DFT results

Crystal, Space group, System, Functional, Remark, Result, observed
CeIr5, P6/mmm, at 5 GPa, r2SCAN meta-GGA, -, calculated bandgap energy 0.00 eV, "CeIr5 (P6/mmm) at ambient pressure: band gap = 0 eV (a metal, no gap)"
B6PN5, P31m, -, r2SCAN meta-GGA, -, directionally averaged hole effective mass (harmonic mean) 0.629 m0, -
CoPd, P-6m2, +1.5% uniaxial strain along [0001], r2SCAN meta-GGA, -, "density of electronic states g(E) within roughly 0.2 eV on either side of the Fermi level 0.963 states/eV per atom; avg. Fermi velocity vF 3.618 10⁵ m/s; spin polarization ratio near the Fermi energy -73.75 %; maximum site-projected spin moment 2.118 Bohr magnetons; E(ε) − E(0) 2.491 meV atom⁻¹; uniaxial stress (+ tensile, − compressive) 3.958 GPa", "unstrained CoPd (phase not stated): ordered moment = 1.97 μB (for Co, neutron diffraction)"
K3TaBi2O9, P4/mmm, -, r2SCAN meta-GGA, doubtful, density of electronic states g(E) within roughly 0.4 eV on either side of the Fermi level 0.141 states/eV per atom, -
ScAlO3, Cm, -, SCAN, doubtful, directionally averaged hole effective mass (harmonic mean) 3.106 m0, -
ordered GaP0.4As0.6, R3m, -, PBE+D3, -, ΔEf -0.39 eV per atom, -
In2AlP2As, P3m1, -, GFN1-xTB (tight binding), -, second-order elastic constant C44 18.55 GPa, -
ordered MnAs0.25P0.75, P-6m2, -, DFT (PBE), -, mean atomic volume 13.7 Å3/atom, -
MgHg2ZnSe4, Pmm2, -, DFT (PBEsol), -, mean atomic volume 26.5 Å3/atom, -
ordered Mg0.5Zn0.5Cl2, P-4m2, uniaxial strain ε = -2% along [110], DFT-LDA, -, electron effective mass m* 0.41 m0, -
Ga2Se2Te, R-3m, -, PBE+D3, -, ΔEf -0.38 eV per atom, -
In2BAs3, Imm2, -, DFT (PBEsol), -, density of electronic states g(E) within roughly 0.2 eV on either side of the Fermi level 0.032 states/eV per atom, -